{"compound": "(110)-oriented rock-salt MgO/BeO superlattice", "system": "repeat unit of 2 then 1 cation planes, zero applied stress, space group P21/m, axes a ≤ b of the pseudocubic cell", "method": "PBEsol", "remark": "the same calculation in r2SCAN+rVV10 missed its lab check", "frequency of the a-polarised soft phonon [1/cm]": 390, "frequency of the b-polarised soft phonon [1/cm]": 390, "wavenumber of the soft transverse optical phonon polarised along c [1/cm]": 295, "soft-mode fraction of the ionic dielectric constant along a": 0.32, "soft-mode dielectric strength normalised to the sum over all polar phonons (E ∥ b)": 0.32, "soft-mode share of the c-axis lattice permittivity": 0.22}
{"compound": "Sn-alloyed RP Sr4Ti3O10 (1 Ti → Sn per 2 f.u.)", "system": "unstressed C2/m phase, ideal Ruddlesden-Popper setting with a ≤ b", "method": "PBEsol", "remark": "the same calculation in r2SCAN+rVV10 missed its lab check", "frequency of the a-polarised soft phonon [1/cm]": 78, "frequency of the b-polarised soft phonon [1/cm]": 79, "wavenumber of the soft transverse optical phonon polarised along c [1/cm]": 133, "soft-mode fraction of the ionic dielectric constant along a": 0.19, "soft-mode dielectric strength normalised to the sum over all polar phonons (E ∥ b)": 0.17, "soft-mode share of the c-axis lattice permittivity": 0.29}
{"compound": "TiO2 in its rutile form", "system": "(001) epi film, biaxial strain -3%, SG P42/mnm, ideal rutile axes a ≤ b", "method": "r2SCAN+rVV10", "remark": "this method missed its lab check; r2SCAN+rVV10 missed a lab check of how strain shifts anatase's soft mode; undoped rutile TiO2 comes out much too soft", "frequency of the a-polarised soft phonon [1/cm]": 147, "frequency of the b-polarised soft phonon [1/cm]": 147, "wavenumber of the soft transverse optical phonon polarised along c [1/cm]": 144, "soft-mode fraction of the ionic dielectric constant along a": 0.95, "soft-mode dielectric strength normalised to the sum over all polar phonons (E ∥ b)": 0.95, "soft-mode share of the c-axis lattice permittivity": 1}
{"compound": "Pb-alloyed RP Sr2TiO4 (1 Sr → Pb per 4 f.u.)", "system": "stress-free, space group Cm, the ideal Ruddlesden-Popper cell's axes a ≤ b", "method": "LDA", "remark": "the same calculation in r2SCAN+rVV10 missed its lab check; the cell is polar, so this may be a frozen ferroelectric's response", "frequency of the a-polarised soft phonon [1/cm]": 135, "frequency of the b-polarised soft phonon [1/cm]": 134, "wavenumber of the soft transverse optical phonon polarised along c [1/cm]": 212, "soft-mode fraction of the ionic dielectric constant along a": 0.22, "soft-mode dielectric strength normalised to the sum over all polar phonons (E ∥ b)": 0.27, "soft-mode share of the c-axis lattice permittivity": 0.11}
{"compound": "RP-structured Ca3Sn2O7", "system": "unstressed polar Cmc2₁ phase, ideal Ruddlesden-Popper axes with a ≤ b", "method": "r2SCAN+rVV10", "remark": "this method missed its lab check", "frequency of the a-polarised soft phonon [1/cm]": 185, "frequency of the b-polarised soft phonon [1/cm]": 185, "wavenumber of the soft transverse optical phonon polarised along c [1/cm]": 158, "soft-mode fraction of the ionic dielectric constant along a": 0.14, "soft-mode dielectric strength normalised to the sum over all polar phonons (E ∥ b)": 0.14, "soft-mode share of the c-axis lattice permittivity": 0.13}
{"compound": "4-formula-unit SrTiO3 perovskite supercell with 1 Hf substituted for Ti", "system": "(001)-oriented film fully strained on SrRuO3, P1 symmetry, pseudocubic axes a ≤ b", "method": "PBEsol", "remark": "the same calculation in r2SCAN+rVV10 missed its lab check; functionals give different space groups; for one orientation of the dopants; the cell is polar, so this may be a frozen ferroelectric's response; r2SCAN+rVV10 missed a lab check of how strain shifts anatase's soft mode; omits the quantum motion that keeps real SrTiO3 non-polar", "frequency of the a-polarised soft phonon [1/cm]": 30, "frequency of the b-polarised soft phonon [1/cm]": 30, "wavenumber of the soft transverse optical phonon polarised along c [1/cm]": 162, "soft-mode fraction of the ionic dielectric constant along a": 0.15, "soft-mode dielectric strength normalised to the sum over all polar phonons (E ∥ b)": 0.31, "soft-mode share of the c-axis lattice permittivity": 0.38}
{"compound": "periodic stack of TiO2 and SiO2 (100) layers sharing one rutile lattice", "system": "2 and 1 cation planes in turn, stress-free, space group Pnnm, the ideal rutile cell's axes", "method": "r2SCAN+rVV10", "remark": "this method missed its lab check; undoped rutile TiO2 comes out much too soft", "frequency of the a-polarised soft phonon [1/cm]": 163, "frequency of the b-polarised soft phonon [1/cm]": 189, "wavenumber of the soft transverse optical phonon polarised along c [1/cm]": 166, "soft-mode fraction of the ionic dielectric constant along a": 0.20, "soft-mode dielectric strength normalised to the sum over all polar phonons (E ∥ b)": 0.14, "soft-mode share of the c-axis lattice permittivity": 0.71}
{"compound": "Ruddlesden-Popper Ba2TiO4", "system": "stress-free, space group Cmcm, the ideal Ruddlesden-Popper cell's axes a ≤ b", "method": "r2SCAN+rVV10", "remark": "this method missed its lab check; functionals give different space groups", "frequency of the a-polarised soft phonon [1/cm]": 116, "frequency of the b-polarised soft phonon [1/cm]": 116, "wavenumber of the soft transverse optical phonon polarised along c [1/cm]": 190, "soft-mode fraction of the ionic dielectric constant along a": 0.62, "soft-mode dielectric strength normalised to the sum over all polar phonons (E ∥ b)": 0.62, "soft-mode share of the c-axis lattice permittivity": 0.49}
{"compound": "TiO2 in its rutile form", "system": "(111) layer strained 50% of the way to a lattice match with IrO2, symmetry C2/m, ideal rutile parent-cell axes, a ≤ b", "method": "r2SCAN+rVV10", "remark": "this method missed its lab check; its symmetry isn't settled; r2SCAN+rVV10 missed a lab check of how strain shifts anatase's soft mode; undoped rutile TiO2 comes out much too soft", "frequency of the a-polarised soft phonon [1/cm]": 70, "frequency of the b-polarised soft phonon [1/cm]": 70, "wavenumber of the soft transverse optical phonon polarised along c [1/cm]": 70, "soft-mode fraction of the ionic dielectric constant along a": 0.11, "soft-mode dielectric strength normalised to the sum over all polar phonons (E ∥ b)": 0.11, "soft-mode share of the c-axis lattice permittivity": 0.51}
{"compound": "perovskite-phase LaLuO3", "system": "biaxially strained (001) film, ε = -1%, space group P21/m, pseudo-cubic frame with a ≤ b", "method": "r2SCAN+rVV10", "remark": "this method missed its lab check; r2SCAN+rVV10 missed a lab check of how strain shifts anatase's soft mode", "frequency of the a-polarised soft phonon [1/cm]": 134, "frequency of the b-polarised soft phonon [1/cm]": 93, "wavenumber of the soft transverse optical phonon polarised along c [1/cm]": 134, "soft-mode fraction of the ionic dielectric constant along a": 0.19, "soft-mode dielectric strength normalised to the sum over all polar phonons (E ∥ b)": 0.29, "soft-mode share of the c-axis lattice permittivity": 0.17}
{"compound": "a (100) superlattice of rutile TiO2 and ZrO2", "system": "1 and 3 cation planes in turn, stress-free, space group P2, the ideal rutile cell's axes", "method": "PBEsol", "remark": "the same calculation in r2SCAN+rVV10 missed its lab check; the cell is polar, so this may be a frozen ferroelectric's response; undoped rutile TiO2 comes out much too soft", "frequency of the a-polarised soft phonon [1/cm]": 182, "frequency of the b-polarised soft phonon [1/cm]": 151, "wavenumber of the soft transverse optical phonon polarised along c [1/cm]": 161, "soft-mode fraction of the ionic dielectric constant along a": 0.25, "soft-mode dielectric strength normalised to the sum over all polar phonons (E ∥ b)": 0.17, "soft-mode share of the c-axis lattice permittivity": 0.10}
{"compound": "RP-structured Sr3Hf2O7", "system": "(001) film at +2% biaxial strain, space group Cmc21, the ideal Ruddlesden-Popper cell's axes a ≤ b", "method": "PBEsol", "remark": "the same calculation in r2SCAN+rVV10 missed its lab check; the cell is polar, so this may be a frozen ferroelectric's response; r2SCAN+rVV10 missed a lab check of how strain shifts anatase's soft mode", "frequency of the a-polarised soft phonon [1/cm]": 90, "frequency of the b-polarised soft phonon [1/cm]": 90, "wavenumber of the soft transverse optical phonon polarised along c [1/cm]": 139, "soft-mode fraction of the ionic dielectric constant along a": 0.15, "soft-mode dielectric strength normalised to the sum over all polar phonons (E ∥ b)": 0.15, "soft-mode share of the c-axis lattice permittivity": 0.23}
{"compound": "8-formula-unit BaZrO3 perovskite supercell with 1 Ca substituted for Ba", "system": "stress-free, space group Pm, pseudocubic axes a ≤ b ≤ c", "method": "LDA", "remark": "the same calculation in r2SCAN+rVV10 missed its lab check; the cell is polar, so this may be a frozen ferroelectric's response", "frequency of the a-polarised soft phonon [1/cm]": 124, "frequency of the b-polarised soft phonon [1/cm]": 211, "wavenumber of the soft transverse optical phonon polarised along c [1/cm]": 211, "soft-mode fraction of the ionic dielectric constant along a": 0.13, "soft-mode dielectric strength normalised to the sum over all polar phonons (E ∥ b)": 0.18, "soft-mode share of the c-axis lattice permittivity": 0.12}
{"compound": "TiO2 in its rutile form", "system": "(110) film strained 25% of the way to the lattice of MoO2, space group Imma, the ideal rutile cell's axes a ≤ b", "method": "LDA", "remark": "the same calculation in r2SCAN+rVV10 missed its lab check; r2SCAN+rVV10 missed a lab check of how strain shifts anatase's soft mode; undoped rutile TiO2 comes out much too soft", "frequency of the a-polarised soft phonon [1/cm]": 105, "frequency of the b-polarised soft phonon [1/cm]": 105, "wavenumber of the soft transverse optical phonon polarised along c [1/cm]": 100, "soft-mode fraction of the ionic dielectric constant along a": 0.15, "soft-mode dielectric strength normalised to the sum over all polar phonons (E ∥ b)": 0.15, "soft-mode share of the c-axis lattice permittivity": 0.27}
{"compound": "rutile TiO2 with 1 Ta for Ti and 1 N for O in 16 formula units", "system": "lowest arrangement found, stress-free, space group Cm, the ideal rutile cell's axes a ≤ b", "method": "r2SCAN+rVV10", "remark": "this method missed its lab check; functionals disagree on how polar it is; the cell is polar, so this may be a frozen ferroelectric's response; undoped rutile TiO2 comes out much too soft", "frequency of the a-polarised soft phonon [1/cm]": 56, "frequency of the b-polarised soft phonon [1/cm]": 56, "wavenumber of the soft transverse optical phonon polarised along c [1/cm]": 67, "soft-mode fraction of the ionic dielectric constant along a": 0.21, "soft-mode dielectric strength normalised to the sum over all polar phonons (E ∥ b)": 0.21, "soft-mode share of the c-axis lattice permittivity": 0.43}
{"compound": "Al-doped rutile TiO2 with 2 Al replacing Ti and 1 O vacancy per 8 formula units", "system": "most stable configuration found, (110)-oriented film, -2% in-plane biaxial strain, Cm symmetry, axes of the ideal rutile cell, a ≤ b", "method": "PBEsol", "remark": "the same calculation in r2SCAN+rVV10 missed its lab check; r2SCAN+rVV10 missed a lab check of how strain shifts anatase's soft mode; undoped rutile TiO2 comes out much too soft", "frequency of the a-polarised soft phonon [1/cm]": 264, "frequency of the b-polarised soft phonon [1/cm]": 264, "wavenumber of the soft transverse optical phonon polarised along c [1/cm]": 191, "soft-mode fraction of the ionic dielectric constant along a": 0.18, "soft-mode dielectric strength normalised to the sum over all polar phonons (E ∥ b)": 0.18, "soft-mode share of the c-axis lattice permittivity": 0.14}
{"compound": "a (110) superlattice of perovskite SrTiO3 and LaScO3", "system": "1 and 1 cation planes in turn, stress-free, space group P21, pseudocubic axes a ≤ b", "method": "r2SCAN+rVV10", "remark": "this method missed its lab check; the cell is polar, so this may be a frozen ferroelectric's response; omits the quantum motion that keeps real SrTiO3 non-polar", "frequency of the a-polarised soft phonon [1/cm]": 95, "frequency of the b-polarised soft phonon [1/cm]": 95, "wavenumber of the soft transverse optical phonon polarised along c [1/cm]": 146, "soft-mode fraction of the ionic dielectric constant along a": 0.23, "soft-mode dielectric strength normalised to the sum over all polar phonons (E ∥ b)": 0.10, "soft-mode share of the c-axis lattice permittivity": 0.38}
{"compound": "rutile TiO2 with 2 Dy for Ti and 1 O vacancy in 8 formula units", "system": "lowest arrangement found, stress-free, space group Imm2, the ideal rutile cell's axes a ≤ b", "method": "PBEsol", "remark": "the same calculation in r2SCAN+rVV10 missed its lab check; undoped rutile TiO2 comes out much too soft", "frequency of the a-polarised soft phonon [1/cm]": 242, "frequency of the b-polarised soft phonon [1/cm]": 242, "wavenumber of the soft transverse optical phonon polarised along c [1/cm]": 109, "soft-mode fraction of the ionic dielectric constant along a": 0.31, "soft-mode dielectric strength normalised to the sum over all polar phonons (E ∥ b)": 0.31, "soft-mode share of the c-axis lattice permittivity": 0.29}
{"compound": "8-formula-unit CaTiO3 perovskite supercell with 5 Hf substituted for Ti", "system": "P1, one SQS, σ_ij = 0, pseudocubic frame with a ≤ b ≤ c", "method": "r2SCAN+rVV10", "remark": "this method missed its lab check; the cell is polar, so this may be a frozen ferroelectric's response", "frequency of the a-polarised soft phonon [1/cm]": 194, "frequency of the b-polarised soft phonon [1/cm]": 97, "wavenumber of the soft transverse optical phonon polarised along c [1/cm]": 126, "soft-mode fraction of the ionic dielectric constant along a": 0.25, "soft-mode dielectric strength normalised to the sum over all polar phonons (E ∥ b)": 0.11, "soft-mode share of the c-axis lattice permittivity": 0.08}
{"compound": "perovskite-phase LaAlO3", "system": "biaxially strained (001) film, ε = 0%, space group C2/c, pseudo-cubic frame with a ≤ b", "method": "r2SCAN+rVV10", "remark": "this method missed its lab check; its symmetry isn't settled; r2SCAN+rVV10 missed a lab check of how strain shifts anatase's soft mode", "frequency of the a-polarised soft phonon [1/cm]": 169, "frequency of the b-polarised soft phonon [1/cm]": 169, "wavenumber of the soft transverse optical phonon polarised along c [1/cm]": 169, "soft-mode fraction of the ionic dielectric constant along a": 0.31, "soft-mode dielectric strength normalised to the sum over all polar phonons (E ∥ b)": 0.31, "soft-mode share of the c-axis lattice permittivity": 0.27}
{"compound": "rutile-type TiO2 with 1 Sn substituted for Ti per 8 formula units", "system": "film of Cm symmetry, (110) orientation, epitaxially clamped to SnO2, axes of the rutile aristotype, a ≤ b convention", "method": "PBEsol", "remark": "the same calculation in r2SCAN+rVV10 missed its lab check; the cell is polar, so this may be a frozen ferroelectric's response; r2SCAN+rVV10 missed a lab check of how strain shifts anatase's soft mode; undoped rutile TiO2 comes out much too soft", "frequency of the a-polarised soft phonon [1/cm]": 24, "frequency of the b-polarised soft phonon [1/cm]": 24, "wavenumber of the soft transverse optical phonon polarised along c [1/cm]": 125, "soft-mode fraction of the ionic dielectric constant along a": 0.51, "soft-mode dielectric strength normalised to the sum over all polar phonons (E ∥ b)": 0.51, "soft-mode share of the c-axis lattice permittivity": 0.43}
{"compound": "perovskite CaTiO3", "system": "(110) film at -2% biaxial strain, space group Pnma, pseudocubic axes a ≤ b", "method": "r2SCAN+rVV10", "remark": "this method missed its lab check; r2SCAN+rVV10 missed a lab check of how strain shifts anatase's soft mode", "frequency of the a-polarised soft phonon [1/cm]": 61, "frequency of the b-polarised soft phonon [1/cm]": 61, "wavenumber of the soft transverse optical phonon polarised along c [1/cm]": 185, "soft-mode fraction of the ionic dielectric constant along a": 0.63, "soft-mode dielectric strength normalised to the sum over all polar phonons (E ∥ b)": 0.63, "soft-mode share of the c-axis lattice permittivity": 0.54}
{"compound": "anatase TiO2 with 3 Ga for Ti and 3 Ta for Ti in 8 formula units", "system": "one quasi-random cell, stress-free, space group P1, the ideal anatase cell's axes a ≤ b", "method": "r2SCAN+rVV10", "remark": "this method missed its lab check", "frequency of the a-polarised soft phonon [1/cm]": 503, "frequency of the b-polarised soft phonon [1/cm]": 233, "wavenumber of the soft transverse optical phonon polarised along c [1/cm]": 469, "soft-mode fraction of the ionic dielectric constant along a": 0.16, "soft-mode dielectric strength normalised to the sum over all polar phonons (E ∥ b)": 0.10, "soft-mode share of the c-axis lattice permittivity": 0.13}
{"compound": "RP-structured Sr3Sn2O7", "system": "unstressed polar Cmc2₁ phase, ideal Ruddlesden-Popper axes with a ≤ b", "method": "r2SCAN+rVV10", "remark": "this method missed its lab check", "frequency of the a-polarised soft phonon [1/cm]": 135, "frequency of the b-polarised soft phonon [1/cm]": 135, "wavenumber of the soft transverse optical phonon polarised along c [1/cm]": 159, "soft-mode fraction of the ionic dielectric constant along a": 0.23, "soft-mode dielectric strength normalised to the sum over all polar phonons (E ∥ b)": 0.23, "soft-mode share of the c-axis lattice permittivity": 0.18}
{"compound": "Ruddlesden-Popper Ca2TiO4", "system": "stress-free, space group Pbca, the ideal Ruddlesden-Popper cell's axes a ≤ b", "method": "PBEsol", "remark": "the same calculation in r2SCAN+rVV10 missed its lab check", "frequency of the a-polarised soft phonon [1/cm]": 114, "frequency of the b-polarised soft phonon [1/cm]": 114, "wavenumber of the soft transverse optical phonon polarised along c [1/cm]": 261, "soft-mode fraction of the ionic dielectric constant along a": 0.35, "soft-mode dielectric strength normalised to the sum over all polar phonons (E ∥ b)": 0.35, "soft-mode share of the c-axis lattice permittivity": 0.14}
{"compound": "a (110) superlattice of rock-salt SrO and BaO", "system": "2 and 1 cation planes in turn, stress-free, space group Immm, pseudocubic axes a ≤ b", "method": "PBEsol", "remark": "the same calculation in r2SCAN+rVV10 missed its lab check", "frequency of the a-polarised soft phonon [1/cm]": 71, "frequency of the b-polarised soft phonon [1/cm]": 71, "wavenumber of the soft transverse optical phonon polarised along c [1/cm]": 129, "soft-mode fraction of the ionic dielectric constant along a": 0.29, "soft-mode dielectric strength normalised to the sum over all polar phonons (E ∥ b)": 0.29, "soft-mode share of the c-axis lattice permittivity": 0.89}
{"compound": "rutile TiO2 with 1 Be for Ti and 2 interstitial H in 8 formula units", "system": "lowest arrangement found, stress-free, space group P1, the ideal rutile cell's axes a ≤ b", "method": "r2SCAN+rVV10", "remark": "this method missed its lab check; the rutile cell is partly reconstructed; the cell is polar, so this may be a frozen ferroelectric's response; undoped rutile TiO2 comes out much too soft", "frequency of the a-polarised soft phonon [1/cm]": 199, "frequency of the b-polarised soft phonon [1/cm]": 94, "wavenumber of the soft transverse optical phonon polarised along c [1/cm]": 177, "soft-mode fraction of the ionic dielectric constant along a": 0.14, "soft-mode dielectric strength normalised to the sum over all polar phonons (E ∥ b)": 0.22, "soft-mode share of the c-axis lattice permittivity": 0.15}
{"compound": "perovskite SrTiO3 with 1 Sr replaced by La and 1 Ti by Al in a supercell of 4 formula units", "system": "lowest arrangement found, (111) film clamped to the lattice of SrRuO3, space group P1, pseudocubic axes a ≤ b ≤ c", "method": "LDA", "remark": "the same calculation in r2SCAN+rVV10 missed its lab check; functionals disagree on how polar it is; for one orientation of the dopants; the cell is polar, so this may be a frozen ferroelectric's response; r2SCAN+rVV10 missed a lab check of how strain shifts anatase's soft mode; omits the quantum motion that keeps real SrTiO3 non-polar", "frequency of the a-polarised soft phonon [1/cm]": 92, "frequency of the b-polarised soft phonon [1/cm]": 93, "wavenumber of the soft transverse optical phonon polarised along c [1/cm]": 160, "soft-mode fraction of the ionic dielectric constant along a": 0.21, "soft-mode dielectric strength normalised to the sum over all polar phonons (E ∥ b)": 0.70, "soft-mode share of the c-axis lattice permittivity": 0.24}
{"compound": "perovskite-phase CaTiO3 with 1 titanium substituted for calcium and 1 calcium vacancy for every 8 formula units", "system": "lowest arrangement found, stress-free, space group Pmm2, pseudocubic axes a ≤ b ≤ c", "method": "r2SCAN+rVV10", "remark": "this method missed its lab check; the cell is polar, so this may be a frozen ferroelectric's response", "frequency of the a-polarised soft phonon [1/cm]": 57, "frequency of the b-polarised soft phonon [1/cm]": 84, "wavenumber of the soft transverse optical phonon polarised along c [1/cm]": 190, "soft-mode fraction of the ionic dielectric constant along a": 0.50, "soft-mode dielectric strength normalised to the sum over all polar phonons (E ∥ b)": 0.41, "soft-mode share of the c-axis lattice permittivity": 0.12}
{"compound": "perovskite SrTiO3/SrHfO3 (110) superlattice", "system": "1/1 stacking of cation planes, fully relaxed cell, P21 symmetry, pseudocubic setting a ≤ b", "method": "r2SCAN+rVV10", "remark": "this method missed its lab check; the cell is polar, so this may be a frozen ferroelectric's response; omits the quantum motion that keeps real SrTiO3 non-polar", "frequency of the a-polarised soft phonon [1/cm]": 83, "frequency of the b-polarised soft phonon [1/cm]": 139, "wavenumber of the soft transverse optical phonon polarised along c [1/cm]": 136, "soft-mode fraction of the ionic dielectric constant along a": 0.10, "soft-mode dielectric strength normalised to the sum over all polar phonons (E ∥ b)": 0.13, "soft-mode share of the c-axis lattice permittivity": 0.21}
{"compound": "Si-doped anatase TiO2 (1 Si replacing Ti per 8 f.u.)", "system": "(101) film at -2% biaxial strain, space group Cm, the ideal anatase cell's axes", "method": "LDA", "remark": "the same calculation in r2SCAN+rVV10 missed its lab check; r2SCAN+rVV10 missed a lab check of how strain shifts anatase's soft mode", "frequency of the a-polarised soft phonon [1/cm]": 276, "frequency of the b-polarised soft phonon [1/cm]": 280, "wavenumber of the soft transverse optical phonon polarised along c [1/cm]": 385, "soft-mode fraction of the ionic dielectric constant along a": 0.16, "soft-mode dielectric strength normalised to the sum over all polar phonons (E ∥ b)": 0.24, "soft-mode share of the c-axis lattice permittivity": 0.39}
{"compound": "(Sc, W) co-doped anatase TiO2 (2 Sc_Ti + 1 W_Ti in 8 f.u.)", "system": "minimum-energy configuration among those tried, stress σ = 0, SG Cm, ideal anatase axes a ≤ b", "method": "LDA", "remark": "the same calculation in r2SCAN+rVV10 missed its lab check; functionals disagree on whether it's polar; the cell is polar, so this may be a frozen ferroelectric's response", "frequency of the a-polarised soft phonon [1/cm]": 48, "frequency of the b-polarised soft phonon [1/cm]": 55, "wavenumber of the soft transverse optical phonon polarised along c [1/cm]": 315, "soft-mode fraction of the ionic dielectric constant along a": 0.32, "soft-mode dielectric strength normalised to the sum over all polar phonons (E ∥ b)": 0.21, "soft-mode share of the c-axis lattice permittivity": 0.11}